Simulation summary

When K3NpO2F5 (space group I4_1/amd) is calculated with DFT-HSE06, the calculated Eg^dir is 3.99 eV.
When MgZn2CrN4 (space group Pmn2_1) is calculated with DFT-HSE06, the calculated Eg^dir is 2.64 eV and the calculated Eg^SOC is 2.23 eV.
We ran DFT-HSE06 on Na3PuI6 (space group C2) and found that its calculated Eg^dir is 3.00 eV.
When C16H11NO2 (space group P-1) is calculated with DFT-HSE06, the calculated Eg^dir is 3.24 eV and the calculated Eg^SOC is 3.11 eV.